First-principles data

With rSCAN, we obtain for LiAu2 (P-3m1) (+1.2% biaxial strain in the (0001) plane) a density of states within about 0.2 eV of the Fermi level of 0.240 states/eV per atom and a mean Fermi velocity of 12.53 10⁵ m/s.
With GGA-PBE, we obtain for SiNiGe (P63/mmc) a density of states within about 0.2 eV of the Fermi level of 0.504 states/eV per atom.
With PW91, we obtain for AgCuN (#187) a density of states within about 0.2 eV of the Fermi level of 0.400 states/eV per atom and a mean Fermi velocity of 5.238 10⁵ m/s.
With r²SCAN, we obtain for nickel selenide (#131) (+1.5% strain applied along the [001] axis) (remark: doubtful: the average over energy may be far from the value at the Fermi level itself, and can even change the other way) a density of states within about 0.2 eV of the Fermi level of 0.557 states/eV per atom.
Calculations on ScSn3Si4 (#221) ((001) plane strained biaxially by -1.5%) with GGA-PBEsol yield a density of states within about 0.2 eV of the Fermi level of 0.581 states/eV per atom, an energy relative to the unstrained cell of 5.773 meV/atom and a mean in-plane stress, positive in tension of -2.981 GPa.
With SCAN, we obtain for TiRh (#187) a density of states within about 0.2 eV of the Fermi level of 1.365 states/eV per atom and a mean Fermi velocity of 2.747 10⁵ m/s.
With r2SCAN+rVV10, we obtain for HfWSe2Te2 (#10) a density of states within about 0.2 eV of the Fermi level of 0.552 states/eV per atom.
With GGA-PBE, we obtain for CoPdSi2 (#4) a density of states within about 0.2 eV of the Fermi level of 0.421 states/eV per atom.
Calculations on copper disulfide (#58) with revPBE yield a density of states within about 0.2 eV of the Fermi level of 0.467 states/eV per atom.
With WC, we obtain for TiVMoC2 (#160) a density of states within about 0.2 eV of the Fermi level of 0.417 states/eV per atom.
Calculations on PbSiGe2 (#160) (+2.4% strain applied along the [0001] axis) with GGA-PBEsol yield a density of states within about 0.2 eV of the Fermi level of 0.175 states/eV per atom, a mean Fermi velocity of 6.512 10⁵ m/s, an energy relative to the unstrained cell of 4.011 meV/atom and a uniaxial stress, positive in tension of 1.908 GPa.
Calculations on TiZrN2 (P4/mmm) with GGA-PBEsol yield a density of states within about 0.2 eV of the Fermi level of 0.401 states/eV per atom and a mean Fermi velocity of 7.559 10⁵ m/s.
With WC, we obtain for Mg5Ag (R32) (remark: doubtful) a density of states within about 0.2 eV of the Fermi level of 0.293 states/eV per atom.
With r²SCAN, we obtain for HfPd (#63) (cell parameters taken from HfAl) a density of states within about 0.2 eV of the Fermi level of 0.450 states/eV per atom and a mean Fermi velocity of 4.076 10⁵ m/s.
Calculations on corundum-type titanium(III) oxide ((10-10) plane strained biaxially by +0.5%) with GGA-PBEsol (remark: doubtful) yield a density of states within about 0.2 eV of the Fermi level of 0.417 states/eV per atom.
With GGA-PBE, we obtain for diamond-cubic Ge (Fd-3m) (remark: doubtful) a density of states within about 0.2 eV of the Fermi level of 0.031 states/eV per atom.
With SCAN, we obtain for AlB2-type hafnium diboride (#191) (-1.6% strain applied along the [0001] axis) a density of states within about 0.2 eV of the Fermi level of 0.097 states/eV per atom, an energy relative to the unstrained cell of 3.549 meV/atom and a uniaxial stress, positive in tension of -6.956 GPa.
With DFT-LDA, we obtain for dhcp silver (initially P63/mmc) a density of states within about 0.2 eV of the Fermi level of 0.268 states/eV per atom and a mean Fermi velocity of 13.61 10⁵ m/s.
With PBE+SOC, we obtain for omega-phase hafnium a density of states within about 0.2 eV of the Fermi level of 0.787 states/eV per atom and a mean Fermi velocity of 3.550 10⁵ m/s.
With GGA-PBEsol, we obtain for W2GeSi3 (Amm2) (-3% biaxial strain in the (100) plane) (remark: doubtful) a density of states within about 0.2 eV of the Fermi level of 0.089 states/eV per atom.
With GGA-PBEsol, we obtain for Ag6ZnTl (#123) (remark: doubtful: the k-mesh, or the interpolation on it, may be too coarse) a density of states within about 0.2 eV of the Fermi level of 0.296 states/eV per atom.
With revTPSS, we obtain for Co2PtNiAl4 (#123) a density of states within about 0.2 eV of the Fermi level of 0.420 states/eV per atom.
Calculations on Sn4C3Ge (P3m1) (-1.5% uniaxial strain along [0001]) with DFT-LDA yield a density of states within about 0.2 eV of the Fermi level of 0.191 states/eV per atom.
With r²SCAN, we obtain for SnGe3 (#186) a density of states within about 0.2 eV of the Fermi level of 0.032 states/eV per atom.